AuZrMg₂ [#123] by DFT-r2SCAN → volume 20.1 Å³/atom
CuBeTiPN4 [I-4] by DFT-r2SCAN → volume 9.6 Å³/atom
Mo2S7 [P3] by r2SCAN+rVV10 → volume 20.1 Å³/atom
PNO₅ [#9] by r2SCAN+rVV10 → volume 13.2 Å³/atom